gas-phase reaction HCl + cyclo[CH2SiH2CH2SiH2] → CH3SiH2CH2SiH2Cl, second reactant: a molecular model of a carbosilane ring of two Si; surface modeled: a low-k organosilicate / ωB97M-V//ωB97X-D3(BJ) (remark: not checked against measurements) / activation enthalpy at 298 K relative to the separated reactants on the singlet surface 109.7 kJ/mol
gas-phase reaction GaH2(OMe) → GaH3 + HCHO / CCSD(T)//PBE0-D3(BJ) (remark: not checked against measurements; the saddle lies below the separated products) / one-step activation enthalpy at 298 K 146.3 kJ/mol
gas-phase reaction CH3CH2SH + cyclo[CH2SiH2CH2SiH2] → CH3CH2SSiH2CH2SiH2CH3, second reactant: a molecular model of a carbosilane ring of two Si; surface modeled: a low-k organosilicate / CCSD(T)//ωB97X-D3(BJ) (remark: not checked against measurements) / activation enthalpy at 298 K relative to the separated reactants on the singlet surface 170.2 kJ/mol
gas-phase reaction Al(CH2CHCH2)(CH3)2 → Al(CH3) + CH3CH2CHCH2 / PBE0-D3(BJ) (remark: the same calculation in ωB97M-V missed its lab check on main-group barriers) / ΔH‡(298 K), single step 233.9 kJ/mol / ΔS‡(298 K, 1 bar), single step -28 J/(mol K)
gas-phase reaction SnH3(NHtBu) → SnH3(NH2) + Me2C=CH2 / ωB97M-V//PBE0-D3(BJ) (remark: not checked against measurements) / one-step activation enthalpy at 298 K 273.6 kJ/mol / Gibbs free energy of activation at 298 K and 1 bar (one step) 273 kJ/mol / Gibbs free energy of activation at 500 K and 1 bar (one step) 273 kJ/mol / Gibbs free energy of activation at 700 K and 1 bar (one step) 272 kJ/mol
the gas-phase reaction CoCp(CO) + Si(OH)2(OSiH3)2 → CoH(OSi(OH)(OSiH3)2)Cp(CO), second reactant: a molecular model of a geminal silanol; surface modeled: silica / ωB97M-V//ωB97X-D3(BJ) (remark: not checked against measurements) / activation enthalpy at 298 K relative to the separated reactants on the singlet surface 83.0 kJ/mol
gas-phase reaction GaH2(OSiMe3) → GaH + SiMe3(OH) / ωB97M-V//PBE0-D3(BJ) (remark: not checked against measurements) / one-step activation enthalpy at 298 K 238.9 kJ/mol / Gibbs free energy of activation at 298 K and 1 bar (one step) 235 kJ/mol / Gibbs free energy of activation at 500 K and 1 bar (one step) 233 kJ/mol / Gibbs free energy of activation at 700 K and 1 bar (one step) 232 kJ/mol
the gas-phase reaction CrCp2 + HF → CrCpF + CpH / CCSD(T)//PBE0-D3(BJ) (remark: not checked against measurements; a ground state's spin is unsure; the program warned about an electronic state; the products need a change of spin; the barrier from the reactants' complex may be much higher) / enthalpy of activation, ΔH‡, at T = 298 K for a single step, with separated reactants as the zero of enthalpy 60.7 kJ/mol
gas-phase reaction Ga(CH₃)₃ + HCOOH → Ga(HCOO)(CH₃)₂ + CH₄ / ωB97M-V//ωB97X-D3(BJ) (remark: this method missed its lab check on activation energies) / activation enthalpy at 298 K relative to the separated reactants on the singlet surface -27.4 kJ/mol
gas-phase reaction SiHMe(OEt)2 + NH3 → SiMe(NH2)(OEt)2 + H2 / r2SCAN-D4//PBE0-D3(BJ) (remark: not checked against measurements; the barrier from the reactants' complex may be much higher) / enthalpy of activation, ΔH‡, at T = 298 K for a single step, with separated reactants as the zero of enthalpy 130.8 kJ/mol
gas-phase reaction Cd(NEt2)2 → Cd(NHEt)(NEt2) + C2H4 / CCSD(T)//PBE0-D3(BJ) (remark: not checked against measurements; a lower saddle may have been missed) / one-step activation enthalpy at 298 K 248.6 kJ/mol
gas-phase reaction Al(iPr-amd)(CH3)2 → Al(CH3)3 + CH3CH(CH3)NCNCH(CH3)CH3, iPr-amd: N,N'-diisopropylacetamidinate / RPBE//PBE0-D3(BJ) (remark: the same calculation in ωB97M-V missed its lab check on main-group barriers; a bond opens before this saddle, over an unknown barrier) / ΔH‡(298 K), single step 209.4 kJ/mol